Simulation summary

Formula; System; Method; Largest angle subtended at Zr by F and P [deg]
gaseous ZrF4(PH3)⁻; doublet, anion of: tetrafluoro(phosphine)zirconium; ωB97X-D3(BJ); 147